DFT results

crystal & system & method & remark & result \\
\hline
adsorbed NH$_{3}$ on Al-terminated θ-CuAl$_{2}$(001) & - & rev-vdW-DF2 & - & change in zero-point energy upon adsorption 0.1 eV; net QTAIM charge on the adsorbate -0.08 e; work function change upon adsorption at one adsorbate per 1.46 nm² -0.56 eV; highest adsorbate normal-mode frequency (harmonic approximation) 3416 cm-1 \\
MoH2Cp2 adsorbed on Si-terminated tetragonal MoSi2(112) & - & rev-vdW-DF2 & some starts fell apart, so it may be short-lived & change in zero-point energy upon adsorption 0.02 eV; net QTAIM charge on the adsorbate 0.23 e; work function change upon adsorption at one adsorbate per 1.65 nm² -1.46 eV; highest adsorbate normal-mode frequency (harmonic approximation) 3163 cm-1 \\
Al(N(CH$_{3}$)$_{2}$)2(acac)/IrAl(110) (Al/Ir-terminated) & acac: acetylacetonate & rev-vdW-DF2 & - & change in zero-point energy upon adsorption 0.05 eV; net QTAIM charge on the adsorbate -1.07 e; work function change upon adsorption at one adsorbate per 1.79 nm² -0.85 eV; highest adsorbate normal-mode frequency (harmonic approximation) 3027 cm-1 \\
CH$_{3}$NCH$_{2}$ adsorbed on the Mo(110) surface & - & rev-vdW-DF2 & - & change in zero-point energy upon adsorption 0 eV; net QTAIM charge on the adsorbate -0.87 e; work function change upon adsorption at one adsorbate per 1.12 nm² -0.53 eV; highest adsorbate normal-mode frequency (harmonic approximation) 2995 cm-1 \\
cyclo[CH(SiH$_{3}$)CHCHCHCH] adsorbed on Si-terminated C54-TiSi$_{2}$(111) & - & rev-vdW-DF2 & some starts fell apart, so it may be short-lived & change in zero-point energy upon adsorption -0.01 eV; net QTAIM charge on the adsorbate -0.13 e; work function change upon adsorption at one adsorbate per 1.36 nm² -0.35 eV; highest adsorbate normal-mode frequency (harmonic approximation) 3132 cm-1 \\
SiBr$_{3}$N(CH$_{3}$)$_{2}$* on Si-terminated Mo$_{5}$Si$_{3}$(110) & - & rev-vdW-DF2 & - & change in zero-point energy upon adsorption 0.02 eV; net QTAIM charge on the adsorbate -0.03 e; work function change upon adsorption at one adsorbate per 1.01 nm² -0.31 eV; highest adsorbate normal-mode frequency (harmonic approximation) 3026 cm-1 \\
CH$_{3}$CHCH$_{2}$ adsorbed on the Ru(10$\bar{1}$1) surface & - & rev-vdW-DF2 & - & change in zero-point energy upon adsorption -0.04 eV; net QTAIM charge on the adsorbate -0.31 e; work function change upon adsorption at one adsorbate per 0.93 nm² -0.66 eV; highest adsorbate normal-mode frequency (harmonic approximation) 3035 cm-1 \\
SiCl$_{3}$I* on Si-terminated CoSi$_{2}$(111) & - & rev-vdW-DF2 & - & change in zero-point energy upon adsorption 0.02 eV; net QTAIM charge on the adsorbate -0.03 e; work function change upon adsorption at one adsorbate per 1.12 nm² -0.08 eV; highest adsorbate normal-mode frequency (harmonic approximation) 578 cm-1 \\
HMe-amd adsorbed on Si-terminated NiSi2(111) & HMe-amd: N,N'-dimethylacetamidine & rev-vdW-DF2 & - & change in zero-point energy upon adsorption 0.07 eV; net QTAIM charge on the adsorbate -0.10 e; work function change upon adsorption at one adsorbate per 1.15 nm² -1.67 eV; highest adsorbate normal-mode frequency (harmonic approximation) 3075 cm-1 \\
CH3CHCH2 adsorbed on Si-terminated NbSi2(10-12) & - & rev-vdW-DF2 & - & change in zero-point energy upon adsorption 0.03 eV; net QTAIM charge on the adsorbate -1.21 e; work function change upon adsorption at one adsorbate per 1.53 nm² -0.40 eV; highest adsorbate normal-mode frequency (harmonic approximation) 2999 cm-1 \\
I2* on Si-terminated TaSi$_{2}$(10$\bar{1}$2) & - & rev-vdW-DF2 & - & change in zero-point energy upon adsorption 0.01 eV; net QTAIM charge on the adsorbate -0.29 e; work function change upon adsorption at one adsorbate per 1.53 nm² 0.67 eV; highest adsorbate normal-mode frequency (harmonic approximation) 129 cm-1 \\
SiH$_{3}$N(CH$_{3}$)$_{2}$/PtSi(011), Si-terminated, axes b < a < c & - & rev-vdW-DF2 & - & change in zero-point energy upon adsorption 0.07 eV; net QTAIM charge on the adsorbate -0.01 e; work function change upon adsorption at one adsorbate per 1.58 nm² -0.96 eV; highest adsorbate normal-mode frequency (harmonic approximation) 3028 cm-1 \\